| Formula | Case | Functional | Remark | XPS chemical shift of Zr 3d5/2 from the substrate component [eV] |
|---|---|---|---|---|
| hydroxylated m-ZrO2(-111) slab with 4.5 bridge-bonded OH per nm² of surface | surface Zr atom (bonded to 6 O, and to Br of the adsorbate; 1.5 Å below the adsorbate-free surface's top heavy atom; one of 2 alike) beside the adsorbed product of the step O-H* + ZrBr4 → O-ZrBr3* + HBr, surface coverage 0.75 nm⁻² | HSE06 ΔSCF on r²SCAN+rVV10 geometries | its lab check passed, but had no case like this; the product may have lower forms; less sure for a transition metal in a compound | -0.19 |